Simulation summary

formula & case & theory & remark & ground-state IAO charge of O [e] \\
\hline
amorphous HfO2/monolayer MoS2 stack & O atom (bonded to 1 O at 1.46 Å and 3 Hf at 2.21 to 2.38 Å; 1.5 Å from the defect's centre; 2.7 Å into the amorphous HfO2 from the interface) at an O dangling bond (backed by two Hf) (charge +1; 1.8 Å into the amorphous HfO2 from the interface) in a stack & HSE06 on HSE06+D3(BJ) geometries & one small model of the interface & -0.44 \\
Al2O3 layer on the (001) surface of silicon & O atom (bonded to 1 Si at 1.66 Å and 2 Al at 1.93 to 1.97 Å; 0.9 Å into the amorphous Al2O3 from the interface) in a stack & HSE06 & one small model of the interface & -0.86 \\
Al2O3 on Al0.25Ga0.75N(0001) & O atom (bonded to 4 Al at 1.86 to 2.25 Å; 3.2 Å into the amorphous Al2O3 from the interface at the N face (000-1) of Al0.25Ga0.75N) in a stack & HSE06 & one small model of the interface; the glass has partly ordered & -0.87 \\
SiO2 layer on the (001) surface of silicon & O atom (bonded to 2 Si at 1.61 to 1.62 Å with an angle of 145°; 5.3 Å into the amorphous SiO2 from the interface) in a stack & HSE06 & one small model of the interface & -0.93 \\